First-principles data

When Sc4AsTeSe3 (space group Cm, No. 8) is calculated with PBEsol, the aggregate compressional wave velocity VP is 4.883 km s⁻¹, the polycrystalline shear wave velocity is 2.912 km s⁻¹ and the θD from the mean sound velocity is 340.0 K.